formula  symmetry  functional  remark  result
Sr₁₂Co₅FeGa₆As₆O₁₈  C222  r2SCAN  -  maximum magnetic moment on an individual atom 2.62 μB; saturation magnetization 0.00 T; magnitude of the spin polarization at the Fermi level 0.00 %
Cu2MnFeIn2O8  P21/m  r2SCAN+U  the magnetic order is undecided  maximum magnetic moment on an individual atom 3.83 μB; saturation magnetization 0.07 T; min(E_non-FM) − EFM -56 meV per magnetic atom
TaCo3CuAs4  P21/m  r2SCAN+rVV10  the magnetic order is undecided  maximum magnetic moment on an individual atom 0.54 μB; saturation magnetization 0.00 T; magnitude of the spin polarization at the Fermi level 0.00 %; min(E_non-FM) − EFM -3 meV per magnetic atom
GeV₂S₄  Pm  r2SCAN+rVV10  -  maximum magnetic moment on an individual atom 1.77 μB; saturation magnetization 0.36 T; magnitude of the spin polarization at the Fermi level 79 %